Simulation summary

crystal, system, functional, Mo height change z(172.43 fs) − z(0) [Å], Mo height change z(224.73 fs) − z(0) [Å]
clean Mo(100) surface after addition of 2.5 F/nm², "recoil ejection of Mo from the surface, kick along the outward normal to Mo, 9 Mo-Mo and 1 Mo-F bonds to the surface, 1.70 Å below the highest atom, 0.79 nm² cell at 0 K, one trajectory at 7.291 eV recoil", r2SCAN molecular dynamics, 3.52, 4.02